{"compound": "amorphous InGaZnO4 generated with a cooling rate of 3 K/ps", "system": "Zn atom (bonded to 4 O at 2.00 to 2.06 Å), melt-quench model no. 4, without defects", "method": "DFT (r2SCAN)", "remark": "such values missed their lab check; a learned potential made the glass", "C_Q(⁶⁷Zn) [MHz]": 9.4, "quadrupole asymmetry parameter η": 0.55}
{"compound": "amorphous In-Zn oxide (In:Zn = 1:3)", "system": "Zn atom (bonded to 4 O; 3.40 Å from the defect) (the lower in coupling of 2 such) at an O vacancy (charge 0; the missing O was bonded to 1 In and 3 Zn; nearest metals Zn at 1.6 Å, Zn at 1.8 Å, In at 1.9 Å, Zn at 3.1 Å and Zn at 3.2 Å)", "method": "LAK on r²SCAN geometries", "remark": "such values missed their lab check; a learned potential made the glass; it may ionize in a larger cell", "C_Q(⁶⁷Zn) [MHz]": 16.9}
{"compound": "amorphous 1:1:2 indium-gallium-zinc oxide", "system": "Zn atom (bonded to 4 O; 3.10 Å from the defect) at interstitial H (charge -1; as a hydroxyl; nearest metals Ga at 2.5 Å, In at 2.7 Å, Ga at 2.8 Å, In at 3.0 Å and Zn at 3.1 Å)", "method": "HSE06 on r²SCAN geometries", "remark": "such values missed their lab check; a learned potential made the glass; the structure isn't a minimum in HSE06; metals trap two of the electrons, and in HSE06 such forms are almost never as stable as charge +1; includes a lasting rearrangement of the glass", "C_Q(⁶⁷Zn) [MHz]": 35.3}